Simulation summary

Task: estimate the r²SCAN with semicore states result for a Ga atom (bonded to 5 O at 1.83 to 2.05 Å) in a-InGaZnO4 cooled at a rate of 270 × 10¹² K/s (defect-free, quenched sample 8) (remark: such values missed their lab check; a learned potential made the glass).
Answer: ⁷¹Ga QCC (C_Q) -18.5 MHz

Task: estimate the scalar-relativistic ωB97M-V result for a two-atom system of uncharged Li and I in free space (lowest electronic state found, spin-unrestricted) (remark: unlike r2SCAN's).
Answer: net number of unpaired spins at a separation of 0.1 Å 0.00

Q: What does r2SCAN meta-GGA give for the Si-terminated fluorite NiSi2(111) / 7 atomic planes of N-terminated rock-salt TiN(111) / Si-terminated fluorite NiSi2(111) junction (listed from the bottom up, matched at 7:12:7 surface cells, strained by up to 1.9%, each crystal's close-packed rows turned from the last one's by 11° then 11°, the two leads aligned) (remark: an idealized interface)?
A: The net charge per unit area of the bottom NiSi2 from Bader analysis is 11.0 e/nm², the electrons lost per unit area by the TiN (Bader analysis, negative if gained) is -22.0 e/nm² and the Q_Bader/A of the upper NiSi2 is 11.0 e/nm².

Task: estimate the HSE06 hybrid DFT result for C substituting for Se in free-standing monolayer 1T-PtSe2 (remark: such sites, shapes and spins missed their lab check).
Answer: μ_spin, net, at charge +1 1 μ_B, shortest C–Pt bond length, charge state +1 2.00 Å, atomic charge of C by Bader partitioning, total charge +1 -0.24 e, μ_spin, net, at charge 0 0.0 μ_B, shortest C–Pt bond length, charge state 0 2.04 Å and atomic charge of C by Bader partitioning, total charge 0 -0.26 e

Task: estimate the ωB97M-V/C-PCM//B3LYP-D4 result for the aqueous reaction Si(OH)3(OCH3) + H2O → CH3OH + Si(OH)4 (undissociated molecules at 1 mol/L in pure water, no explicit solvent) (remark: checked against only a few measurements).
Answer: reaction free energy at 25 °C -9.3 kJ mol⁻¹

Task: estimate the ωB97M-V//ωB97X-D3(BJ) result for the gas-phase dissociation InBr3(py)⁻ → InBr2(py)⁻ (as loosely held pieces) + Br (py: pyridine) (remark: not checked against measurements).
Answer: dissociation energy at 0 K 2.06 eV

Task: estimate the r2SCAN meta-GGA result for Cu2As in P4/nmm (remark: not checked against measurements).
Answer: electron-phonon coupling strength λ 0.429, transport electron-phonon coupling constant λtr along a 0.491, transport EPC constant λtr (c axis) 0.417 and logarithmically averaged phonon energy ħω_log 11.3 meV

Task: estimate the DFT-LDA result for a 5-layer stack of BN in Ab Bc Ab Bc Ca stacking (sites lettered from the bottom, anions in capitals) (remark: not checked against measurements).
Answer: valence band maximum with respect to the top-surface vacuum level -5.837 eV and E_CBM − E_vac (top side) -1.781 eV

Q: What does ωB97M-V/SMD//B3LYP-D4 give for the aqueous reaction of HCl with ZrF3-NHZr(OH)3 (a model cluster for the oxidised surface of zirconium nitride) that breaks the Zr–N bond (3 further explicit waters, etchant at 1 mol/L, its parts already together, a path on which the metal first binds the new group) (remark: this method missed its lab check; includes the metal's uptake of water; the metal may hold too few waters; forms with a further bridge, which can be much lower, were left out)?
A: The Gibbs free energy of the reactant complex relative to the separated reactants at 25 °C is -178.0 kJ mol⁻¹, the G_rel of the 1st TS (forming Zr–Cl bond, 25 °C, zero at separated reactants) is -148.6 kJ mol⁻¹, the G_rel of the intermediate after coordination of a new non-water ligand to the metal and before bond cleavage (25 °C, reference: separated reactants) is -204.6 kJ mol⁻¹, the Gibbs free energy change ΔG on going from the separated reactants to the second TS (Zr–N scission) at 25 °C is -141.4 kJ mol⁻¹ and the G_rel of the product complex (25 °C, reference: infinitely separated reactants) is -239.8 kJ mol⁻¹.

Task: estimate the rev-vdW-DF2 result for Cu(111) with adsorbed CH3C(N)NC(CH)O (remark: this method missed its lab check).
Answer: E_f (vs. CH4(g), H2O(g), NH3(g), H2(g)) 6.97 eV

Task: estimate the CCSD(T)//ωB97X-D3(BJ) result for the gas-phase dissociative electron attachment e⁻ + AlH3(NCMe) → AlH3⁻ + MeCN (NCMe: acetonitrile) (remark: not checked against measurements).
Answer: 0 K thermochemical threshold energy 0.49 eV

Task: estimate the DD-PBE0 on HSE06 geometries result for the Ni_Ga defect in beta-gallium(III) oxide in C2/m (charge 0, spin 1/2, on the Ga site with 6 O at a mean 2.00 Å, about C1 symmetry, nucleus: O with 3 Ga at 1.88 to 2.12 Å and 1 Ni at 1.97 Å, 1.97 Å from the atom with the most spin).
Answer: isotropic ¹⁷O HFCC -14.8 MHz, ¹⁷O anisotropic HFCC A_aniso (A∥ = A_iso + 2A_aniso) -0.46 MHz, ¹⁷O nuclear quadrupole coupling e²Qq/h -3.09 MHz and net spin within the atom's Voronoi cell -0.006 electrons

Q: What does HSE06 hybrid DFT give for substitutional Hf on the Mo site next to Te vacancy in freestanding 2H-MoTe2 monolayer (remark: not checked against measurements)?
A: The binding energy of the complex (neutral pair from neutral constituents, isolated defects minus complex) is 0.35 eV.

Q: What does transition-state theory on rev-vdW-DF2//r²SCAN+rVV10 give for the reaction Ru(chd)(CO)3 → Ru(chd)(CO)2* + CO* (Ru(chd)(CO)3 = tricarbonyl(1,3-cyclohexadiene)ruthenium) at a full inhibitor layer of pyridine (bound by pyridine → pyridine*; 2.5 per nm²), less one molecule per cell, on bare Ru(0001) (1.57 nm² cell, gas at 10 Pa) (remark: not checked against measurements; from a constrained structure, not a true saddle; other bonds change too; with estimated vibrations)?
A: The log10 of the backward rate constant (s⁻¹) at 250 °C is 7.1 and the log10 of the reaction probability at 250 °C is 0.0.

Task: estimate the detailed balance with unit sticking on r²SCAN+rVV10//rev-vdW-DF2 result for AlI adsorbed on Al-terminated γ-TiAl(110) (remark: the same calculation in rev-vdW-DF2 missed its lab check on binding energies; the slab's lower magnetic state isn't used).
Answer: log10 of the desorption rate constant in s⁻¹ at 200 °C -14.6, log10 of the desorption rate constant in s⁻¹ at 300 °C -9.3 and log10 of the desorption rate constant in s⁻¹ at 400 °C -5.6

Task: estimate the transition-state theory on rev-vdW-DF2//r²SCAN+rVV10 result for the reaction B2H6(g) → BH3* + BH3* (dissociative adsorption; the two halves go to opposite ends of two neighbouring dimers) at whichever two nearby dimer atoms give the lowest path (bare Si and bare Si) on clean Si(001)-(2×1) surface (2.36 nm² cell) (remark: r2SCAN+rVV10 missed its lab check on barriers).
Answer: log10 of the reaction rate per free site in s⁻¹ from the gas at 1 Torr and 400 °C 2.9, log10 of the reaction rate per free site in s⁻¹ from the gas at 1 Torr and 600 °C 2.8, log10 of the reaction rate per free site in s⁻¹ from the gas at 1 Torr and 800 °C 2.7, log10 of the reaction rate per free site in s⁻¹ from the gas at 1 Torr and 1000 °C 2.8, log10 of the rate constant in s⁻¹ from an intermediate at 400 °C 8.1 and log10 of the rate constant in s⁻¹ from an intermediate at 600 °C 9.4